DFT results

| Compound | Space group | System | Method | Remark | A_iso(²⁹Si) [MHz] | A_dip(²⁹Si) (A∥ = A_iso + 2A_dip) [MHz] |
|---|---|---|---|---|---|---|
| diamond cubic Si | Fd-3m | S on Si's site next to interstitial Cl, charge 0, spin 1/2, about Cs symmetry, nucleus: Si with 4 Si at 2.34 to 2.36 Å, 3.44 Å from the atom with the most spin, mean of 2 alike | PBEsol on HSE06 geometries | the isotropic part lacks core polarization | -17.4 | 0.52 |